{"formula": "the gas-phase ion-pair formation e⁻ + SiCl3(NMe2) → SiCl2(NMe2)⁺ + Cl⁻ + e⁻", "xc": "ωB97M-V//ωB97X-D3(BJ)", "remark": "not checked against measurements", "thermochemical threshold at 0 K [eV]": 7.77}